At the PBEsol (partly with r²SCAN force constants) + T-matrix and Boltzmann transport level, interstitial Fe in wurtzite AlN (P63mc) (charge +3, 1 unpaired electron, no free-carrier scattering, 1e20 defects/cm³) (remark: the same calculation in r2SCAN missed its lab check on dopants that give free carriers; the defect's scattering is probably a little low; leaves out scattering by the defect's spin or reorientation) shows a mode-averaged phonon-defect scattering rate at ν = 2 THz of 0.98 ns⁻¹, a mode-averaged phonon-defect scattering rate at ν = 3 THz of 5.9 ns⁻¹, a mode-averaged phonon-defect scattering rate at ν = 4 THz of 23 ns⁻¹, a mode-averaged phonon-defect scattering rate at ν = 6 THz of 130 ns⁻¹, a mode-averaged phonon-defect scattering rate at ν = 8 THz of 150 ns⁻¹ and a mode-averaged phonon-defect scattering rate at ν = 12 THz of 230 ns⁻¹.
At the CCSD(T) with measured sublimation enthalpies and rev-vdW-DF2's formation energy of the solid level, the gas–solid reaction 5 Ti[N(CH3)2]4(g) + 4 SiHCl3(g) ⟶ Ti5Si4(s) + 20 CH3NCH2(g) + 6 H2(g) + 12 HCl(g) shows a heat of reaction at 298 K (ΔH) of 31.08 eV.